First-principles data

Q: What does PBEsol give for AgAlTe2 (I-42d) (+0.8% biaxial strain in the (110) plane)?
A: The lowest zone-center optical phonon frequency (negative if imaginary) is 32.97 cm^-1.

Q: What does PET-MAD-S 1.6 (machine-learned potential) give for Sb₂B₃P₄As (R3m, No. 160) (on the lattice of Al2B3P4As)?
A: The lowest zone-center optical phonon frequency (negative if imaginary) is -81.74 cm^-1.

Q: What does r2SCAN give for Y₆MoO₁₂ (R-3, No. 148) (+3% uniaxial strain along [11-20], other dimensions held)?
A: The lowest zone-center optical phonon frequency (negative if imaginary) is 88.33 cm^-1, the mean clamped-ion dielectric constant is 4.434 and the directionally averaged long-wavelength refractive index is 2.106.

Q: What does r2SCAN give for Al₃AsSb₂ (Imm2, No. 44) (at 1.5 GPa)?
A: The lowest zone-center optical phonon frequency (negative if imaginary) is 69.47 cm^-1, the Tr(κL)/3 at room temperature is 43.96 W/(m·K) and the orientation-averaged phonon thermal conductivity at room temperature for isotopically pure material is 45.01 W/(m·K).

Q: What does PBEsol give for SrMgSb (I4/mmm)?
A: The lowest zone-center optical phonon frequency (negative if imaginary) is 64.21 cm^-1.

Task: estimate the PBEsol result for PdSiF₆ (R-3m, No. 166).
Answer: lowest zone-center optical phonon frequency (negative if imaginary) -191.5 cm^-1

Task: estimate the r2SCAN result for AgAlF6 (R-3) (remark: doubtful: a missing or small moment may come from starting with too little spin, or none).
Answer: lowest zone-center optical phonon frequency (negative if imaginary) -159.6 cm^-1

Q: What does PET-OMat-S (machine-learned potential) give for Ru3PtNi2 (P3m1)?
A: The lowest zone-center optical phonon frequency (negative if imaginary) is 60.01 cm^-1.